Compound & Space group & Case & Theory & Remark & Result \\
\hline
amorphous Si2N2O with 1.7 NH2, 3.4 OH and 3.4 NH per nm² & - & reaction N-H* + MoCl5 → N-MoCl4* + HCl, 1.18 nm² cell & HSE06-D3(BJ)//r2SCAN+rVV10 & not checked against measurements; its edge-sharing tetrahedra may be unusually reactive; one patch of a glass that a learned potential made; the adsorbed by-product has given its proton to another atom; the slab has a lower form & reaction energy to the adsorbed products, relative to the separated reactants -1.57 eV; desorption energy of the gaseous by-product 0.98 eV \\
amorphous In-Ga mixed oxide with a molar In-to-Ga ratio of 3:1 & - & In atom (bonded to 6 O; 3.88 Å from the defect) at interstitial H (charge -1; as H on metal; nearest metals In at 1.8 Å, In at 2.2 Å, In at 2.5 Å, In at 3.0 Å and In at 3.1 Å) & HSE06 on r2SCAN geometries & such values missed their lab check, which had only other elements; a learned potential made the glass; usually not the lowest form at this charge & C_Q (e²qQ/h) of ¹¹⁵In -181 MHz \\
gaseous Zr(tBu)Cl3⁻ & - & doublet, anion of: (tert-butyl)trichlorozirconium & ωB97X-D3(BJ) & - & ZPE 3.338 eV \\
4H-SiC (11$\bar{2}$0) surface with the remaining sites H-covered & - & reaction H(g) + SiH3* → SiH2* + H2(g) (abstraction by a radical) at a surface Si atom, H on an adjacent C, 1.07 nm² surface cell & rev-vdW-DF2//r2SCAN+rVV10 & not checked against measurements & reaction energy after desorption of the gaseous product, relative to the separated reactants -0.96 eV \\
O-deficient monoclinic HfO$_{2}$ (P21/c) with 1.56% of O sites vacant and uncompensated & - & in its most stable orientation for a coherent match to the (001) plane of the polar polymorph under +2% biaxial strain, Hf$_{32}$O$_{63}$ supercell & r2SCAN & not checked against measurements & pseudocubic lattice parameter, shortest axis 5.127 Å; intermediate pseudocubic lattice parameter 5.130 Å; longest pseudocubic axis 5.349 Å \\
V8O & P42/mnm & - & r2SCAN+rVV10//rev-vdW-DF2 & not checked against measurements; open d shells are described poorly without a U & harmonic ΔG of formation from V(s) + O$_{2}$(g) at 200 °C and 1 bar O$_{2}$ -0.478 eV atom⁻¹; harmonic ΔG of formation from V(s) + O$_{2}$(g) at 300 °C and 1 bar O$_{2}$ -0.461 eV atom⁻¹; harmonic ΔG of formation from V(s) + O$_{2}$(g) at 400 °C and 1 bar O$_{2}$ -0.445 eV atom⁻¹ \\
(201)[010] STGB in rutile TiO$_{2}$ & - & - & r2SCAN & may depend on the cell's size & largest cavity radius, center to nearest nucleus 2.32 Å \\
the reaction Al(N(CH3)2)* → Al* + N(CH3)2* on Mo(321) & - & - & harmonic transition-state theory on rev-vdW-DF2 & this method missed its lab check on barriers & 200 °C forward rate constant, log10(k/s⁻¹) 8.0; 300 °C forward rate constant, log10(k/s⁻¹) 8.9; 400 °C forward rate constant, log10(k/s⁻¹) 9.6; log10 k$_{b}$ (s⁻¹ per site, unit coverages) at 300 °C 4.6 \\
aqueous [Pd(C5H7O2)(H2O)2]⁺ & - & square planar, singlet, ligand bound by 2 carbonyl O; ligand, in any protonation state: acetylacetonate & ωB97M-V/SMD//B3LYP-D4 with no outer waters & a structure keeps a stray imaginary mode & orbital energy of the HOMO -9.234 eV; LUMO energy level (E$_{LUMO}$, potentially a diffuse state) -0.307 eV; continuum solvation free energy ΔG$_{solv}$ -262.4 kJ mol⁻¹; dipole moment about the center of mass 5.95 D \\
the reaction CH2C(C)CH2* → CH2CC* + CH2* on Al-terminated Al3Ta(110) & - & - & optB88-vdW//rev-vdW-DF2 & not checked against measurements & reaction energy for separately adsorbed reactants and products 0.56 eV \\
clean AlN(10$\bar{1}$0) slab & - & C atom (in CH3; bonded to 3 H, and to Al of the surface) of reacted AlMe2Cl (split into CH3AlCl (on Al and N) and CH3 (on Al)), θ = 1.08 nm⁻² & r2SCAN on r2SCAN+rVV10 geometries & other products may be lower & ground-state Bader charge of C -0.66 e; q$_{Bader}$(C) with the core hole (hole charge included) -1.36 e; ΔN$_{Bader}$ of the adsorbate (core-hole state minus ground state, overestimates charge transfer) 0.18 \\
H-terminated Ge(110) (one H per surface Ge atom) & - & etch step (*Ge)(*GeH)2GeH + HBr(g) → (*Ge)(*GeH)GeHBr + *GeH2 (HBr breaking the Ge-Ge chain bond), 1.36 nm² surface cell & rev-vdW-DF2//r2SCAN+rVV10 & r2SCAN+rVV10 missed its lab check on barriers & E$_{act}$ (adsorbed reactants → TS) 1.56 eV; energy of the transition state with respect to the infinitely separated reactants 1.39 eV; E$_{a}$ (reverse) 1.12 eV; largest energy rise from any state to a later one on the reaction profile (overall barrier) 1.56 eV \\
interstitial H in amorphous In-Ga-Zn oxide (In:Ga:Zn = 1:3:6) & - & mean over sites, Fermi level at the conduction band minimum, against ½H2 & HSE06 (relaxed in HSE06) & a learned potential made the glass; not checked against measurements; some of its traps are shallow in r2SCAN, and may ionise in a larger cell & energy required to form the defect in charge state -1 0.37 eV \\
quartz (SiO$_{2}$) & No. 154 & silver interstitial, total magnetic moment 1 μB for q = 0 and 0 μB for q = -1, metastable configuration at q = -1 & HSE06 & one charge is never the lowest (negative U); such energies were too low in their lab check & vertical transition energy for radiative electron capture, initial charge state 0 0.54 eV; vertical absorption energy for exciting an electron from the defect at charge -1 to the conduction band 3.28 eV; vertical optical emission energy, defect to valence band, charge -1 before capture 4.54 eV; vertical hole photoionization energy of the defect in charge state 0 7.28 eV \\
CHOH adspecies on the Al termination of Al$_{3}$Ti(110) & - & - & RPBE//rev-vdW-DF2 & the same calculation in rev-vdW-DF2 missed its lab check & formation energy relative to CH$_{4}$(g), H$_{2}$O(g) and H$_{2}$(g) 2.55 eV \\
F-terminated m-ZrO$_{2}$($\bar{1}$11) (18.0 F nm⁻²) & - & reaction Zr* + 4 F* + 4 SiCl4(g) → Zr vacancy + ZrCl4(g) + 4 SiFCl3(g) at a top Zr atom (originally bonded to already come out onto the surface, 6.4 Å from its site, and has 6 F), restructured surface, 1.33 nm² supercell & rev-vdW-DF2//r2SCAN+rVV10 & r2SCAN+rVV10 missed its lab check on which materials etch; the surface has many rebuilt forms, and lower ones may exist; the surface is metastable, as it has a lower form & overall energy of reaction per atom etched 0.98 eV \\
reaction 8 AlH3(N(CH3)3)(g) + RuCl2(CO)3(g) → RuAl6(s) + 2 AlCl(g) + 8 N(CH3)3(g) + 3 CO(g) + 12 H2(g) & - & - & optB88-vdW//rev-vdW-DF2 & this method missed its lab check, putting depositions too far uphill & reaction energy without zero-point or thermal corrections 2.16 eV; Gibbs free energy of reaction at 200 °C and 1 bar partial pressure of each gas -8.09 eV; Gibbs free energy of reaction at 300 °C and 1 bar partial pressure of each gas -10.06 eV; Gibbs free energy of reaction at 400 °C and 1 bar partial pressure of each gas -12.04 eV \\
a-InGaZnO$_{4}$ at a low density of 5.24 g/cm³ & - & O atom (bonded to 2 Ga and 1 Zn at 1.82 to 2.07 Å), quenched structure 2, no defects & HSE06 on r2SCAN geometries & such values missed their lab check; a learned potential made the glass; the sign means little, as η is near 1 & ¹⁷O quadrupolar coupling constant C_Q -4.87 MHz \\
the gas-phase dissociative electron attachment e⁻ + HfCl2(OtBu) → HfCl(OtBu)⁻ + Cl & - & - & PBE0-D3(BJ)//ωB97X-D3(BJ) & not checked against measurements & thermochemical onset at 0 K 4.47 eV \\
an O vacancy near the interface of amorphous ZrO2 on amorphous Al2O3 & - & 1.9 Å into the amorphous Al2O3 from interface 1, total charge +1, reaction: H in the O vacancy → the vacancy + H on a nearby anion & HSE06 + transition-state theory with a kT/h prefactor & one path at one site in one model; the reactants have a lower arrangement; not checked against measurements & log10 of the ZPE-corrected forward rate constant in s⁻¹ at 125 °C -13.3; log10 of the ZPE-corrected forward rate constant in s⁻¹ at 400 °C -2.4 \\
added La atom in a-InGaZnO$_{4}$ & - & q = +3, average of the lowest-energy sites of the cells & r2SCAN & a learned potential made the glass & Q$_{B}$(La) 2.22 e; N↑ − N↓ 0 μB \\
gas-phase dissociative ionization e⁻ + GaCl3(NCMe) → GaCl3 + MeCN⁺ + 2 e⁻ & - & NCMe: acetonitrile & ωB97M-V//ωB97X-D3(BJ) & not checked against measurements & thermochemical onset at 0 K 12.76 eV \\
gas-phase reaction InMe2Cl + NH3 → InMeCl(NH2) + CH4 & - & - & ωB97M(2)//PBE0-D3(BJ) & not checked against measurements & enthalpy of reaction at 298 K -32.7 kJ mol⁻¹ \\
gas-phase reaction Al(CH3)2Cl → Al(CH2)Cl + CH4 & - & - & PBE0-D3(BJ) & the same calculation in ωB97M-V missed its lab check on main-group barriers & enthalpy of activation at 298 K for a single step 325.6 kJ mol⁻¹; ΔS‡ at 298 K and 1 bar for one step -15 J/(mol K) \\